Simulation summary

formula & space group & method & result \\
\hline
IrCoSi & P4/nmm & r2SCAN & magnetisation 0.53 T; spin polarisation at Fermi level -68 % \\
MnCo4Ge6 & I-42m & r2SCAN & magnetisation 0.37 T; spin polarisation at Fermi level 0.0 % \\
Pt$_4$Rh$_3$Ni & I4/mmm & r2SCAN & magnetisation 0.46 T; spin polarisation at Fermi level -10 % \\
PuNpK$_2$Te$_4$ & P2/m & r2SCAN+rVV10 & magnetisation 0.35 T \\
K6RuF12 & R-3 & r2SCAN & magnetisation 0.12 T; spin polarisation at Fermi level -100 % \\
CuCo$_3$Hf$_8$ & C222 & r2SCAN & magnetisation 0.055 T; spin polarisation at Fermi level -3 % \\
NpTiCl6 & C2/m & r2SCAN+U+rVV10 & magnetisation 0.27 T \\
CsK6O2 & P-31m & r2SCAN+rVV10 & magnetisation 0.013 T; spin polarisation at Fermi level -18 % \\
Pd$_2$Rh$_2$Y$_7$ & Imm2 & r2SCAN & magnetisation 0.036 T; spin polarisation at Fermi level 10 % \\
GaMn$_2$Ge & I4mm & r2SCAN & magnetisation 0.007 T; spin polarisation at Fermi level 29 % \\
Mn$_3$Li$_2$GeO$_8$ & C2/m & r2SCAN+U & magnetisation 0.25 T \\
K$_3$TiF$_8$ & #63 & r2SCAN & magnetisation 0.057 T \\
Mn$_8$TaSc$_3$ & P1 & r2SCAN & magnetisation 0.011 T; spin polarisation at Fermi level -5 % \\
Mn$_2$CaRbCl$_8$ & P$\bar{3}$ & r2SCAN+U+rVV10 & magnetisation 0.32 T; spin polarisation at Fermi level 100 % \\
Sn$_2$FeBa$_3$O$_9$ & P$\bar{3}$m1 & r2SCAN+U & magnetisation 0.23 T; spin polarisation at Fermi level 97 % \\
CsNaWBr6 & P-31c & r2SCAN+U+rVV10 & magnetisation 0.067 T \\